Crystal	Space group	System	Method	Four-phonon contribution to the total scattering rate of heat-carrying phonons at 300 K (HSE06) [%]	Phonon mean free path at 50% cumulative lattice thermal conductivity at 300 K (BTE, HSE06) [nm]
Mo₂O₃ (molybdenum sesquioxide)	R3̄c	temperature: 300	HSE06	12	22.1